DFT results

formula & symmetry & case & method & remark & result \\
\hline
CsCl-type RhSm & - & (1 1 0) face, 4.8 Å slab & HSE06 & - & density of states within about 0.2 eV of the Fermi level 0.733 states/eV per atom; spin polarisation near the Fermi level 27.55 %; largest spin moment on one atom 5.269 μB \\
Nb$_{3}$Pd & Cmmm, orthorhombic & - & HSE12s & - & density of states within about 0.2 eV of the Fermi level 0.705 states/eV per atom; mean Fermi velocity 5.468 10⁵ m/s \\
CoTi & Cmcm, orthorhombic & (0 0 1) face, 7.9 Å slab & r2SCAN & - & density of states within about 0.2 eV of the Fermi level 0.814 states/eV per atom \\
EuCdSn & P63mc & (10-10) surface, 12.7 Å film & HSE06 & doubtful & density of states within about 0.2 eV of the Fermi level 0.310 states/eV per atom \\
InLa$_{2}$Pd$_{2}$ & P4/mbm, tetragonal & (1 0 0) face, 11.7 Å slab & MVS & - & density of states within about 0.2 eV of the Fermi level 0.670 states/eV per atom \\
CaLa$_{2}$Pt$_{2}$ & P4/mbm, tetragonal & (1 0 0) face, 11.9 Å slab & HISS+SOC & - & density of states within about 0.2 eV of the Fermi level 0.686 states/eV per atom \\
HfNb$_{2}$Sb & Cmcm, orthorhombic & (0 0 1) face, 3.6 Å slab & PBEsol & - & density of states within about 0.2 eV of the Fermi level 1.235 states/eV per atom \\
C$_{2}$WY & Pnma, orthorhombic & (1 1 0) face, 4.3 Å slab & PBEsol & - & density of states within about 0.2 eV of the Fermi level 0.297 states/eV per atom \\
Ir3Pt & R-3m & - & TM & - & density of states within about 0.2 eV of the Fermi level 1.087 states/eV per atom; mean Fermi velocity 5.203 10⁵ m/s \\
Pd8Zn2Sb & C2/m & (110) surface, 7.7 Å film & r2SCAN & - & density of states within about 0.2 eV of the Fermi level 0.405 states/eV per atom \\
In$_{4}$Ni$_{3}$ & C2/m, monoclinic & (1 1 0) face, 3.9 Å slab & r2SCAN & doubtful & density of states within about 0.2 eV of the Fermi level 0.576 states/eV per atom \\
AgAl$_{2}$Co & I-4m2, tetragonal & (1 0 0) face, 9.1 Å slab & LDA & doubtful & density of states within about 0.2 eV of the Fermi level 0.644 states/eV per atom \\
C$_{2}$Nb$_{3}$Ta & Pmn2$_{1}$, orthorhombic & (1 0 0) face, 4.6 Å slab & r2SCAN+rVV10 & - & density of states within about 0.2 eV of the Fermi level 0.500 states/eV per atom \\
tetragonal CoO$_{6}$OsSr$_{2}$ & - & - & SOGGA & - & density of states within about 0.2 eV of the Fermi level 0.837 states/eV per atom; spin polarisation near the Fermi level 18.19 %; largest spin moment on one atom 2.611 μB \\
Co$_{2}$MoPt & - & (100) slab, approximately 7 Å thick & LDA & - & density of states within about 0.2 eV of the Fermi level 1.365 states/eV per atom; spin polarisation near the Fermi level -24.11 %; largest spin moment on one atom 0.983 μB \\
In$_{2}$Pd & Fm-3m, cubic & (1 1 1) face, 7.3 Å slab & HISS & doubtful & density of states within about 0.2 eV of the Fermi level 0.381 states/eV per atom \\
BLaNRh & P4/nmm, tetragonal & (0 0 1) face, 7.5 Å slab & r2SCAN & - & density of states within about 0.2 eV of the Fermi level 0.300 states/eV per atom \\
AlCaPt & P4/nmm, tetragonal & (1 0 0) face, 8.4 Å slab & PBEsol & - & density of states within about 0.2 eV of the Fermi level 0.468 states/eV per atom \\
InLa$_{4}$Zn$_{2}$ & R-3m, rhombohedral & (10-11) face, 8.9 Å slab & PBEsol & - & density of states within about 0.2 eV of the Fermi level 0.995 states/eV per atom \\
BaCrS$_{2}$ & P4/nmm, tetragonal & (1 0 0) face, 6.8 Å slab & r2SCAN & - & density of states within about 0.2 eV of the Fermi level 0.280 states/eV per atom; spin polarisation near the Fermi level 100 %; largest spin moment on one atom 3.781 μB \\
BaGaPd$_{2}$Sb & P4/nmm, tetragonal & (1 0 0) face, 4.6 Å slab & PBEsol & - & density of states within about 0.2 eV of the Fermi level 0.535 states/eV per atom \\
CoIr$_{2}$Ti$_{4}$ & R-3m, rhombohedral & - & HISS & - & density of states within about 0.2 eV of the Fermi level 0.407 states/eV per atom; spin polarisation near the Fermi level 35.30 %; largest spin moment on one atom 1.846 μB \\
NiSi$_{2}$ & - & (311) slab, approx. thickness 15 Å, Al instead of the outermost Si & HSE06 & - & density of states within about 0.2 eV of the Fermi level 0.252 states/eV per atom \\
AlIn$_{2}$N$_{2}$P & Imm2, orthorhombic & (0 1 0) face, 5.0 Å slab & HSE06 & - & density of states within about 0.2 eV of the Fermi level 0.134 states/eV per atom \\